Calculated properties

Formula  Case  Method  Remark  Surface stress σ_s parallel to the 7.55 Å side of the cell (+ tensile, − compressive) [N/m]  Surface stress component perpendicular to the 7.55 Å axis (positive in tension) [N/m]  Surface shear stress magnitude along the 7.55 Å cell vector [N/m]
substrate-free ultrathin film of anatase-type TiO2 (parent space group I41/amd, (101) orientation, 4 cation layers)  2×1 cell, with 1 × (O replaced by 2 F) on each face per 39 Å² cell  r2SCAN+rVV10  not checked against measurements  1.10  0.61  0.00